First-principles data

r2SCAN predicts that the (01$\bar{1}$3) surface plane of GaGeP (P3m1) (remark: may be polar) has a specific surface energy of 1.06 J/m².